Sc8CN3 (space group R-3m) | r²SCAN | modulus of rigidity (G): 60.8 GPa | tensile modulus: 152 GPa | lateral contraction ratio ν: 0.25 | D_calc: 3.50 g/cm³ | bulk modulus B: 101 GPa | universal elastic anisotropy index: 1.7
Cu2SiSe3 (space group Imm2) | r²SCAN | volume-specific absorption cross-section σ_abs/V of a small sphere in H₂O (400–700 nm): 5.7 μm²/μm³ | volume-specific absorption cross-section σ_abs/V of a small sphere in H₂O (700–1350 nm): 3.3 μm²/μm³